PBEsol predicts that Ba2ZrPbO6 (P4/mmm, no. 123) has a volume of 15.1 Å³ per atom.
r²SCAN+rVV10 predicts that LiYPCl (R3m) has a volume of 22.1 Å³ per atom.